compound  space group  case  theory  calculated band gap [eV]
GaIrGe2(1 1 0)  Cmcm  t_film = 3.6 Å  HSE06 hybrid DFT  0.0
Sn4PtS9Se  Cm  sheet, 2 layers  r2SCAN+D3(BJ)+SOC  1.7
ordered Zr0.5Ti0.5NbN2(11-20)  P3m1  t_film = 7.5 Å  DFT (PBEsol)  0.0
Mg4SeO3  Pm-3m  -  ωB97X  9.7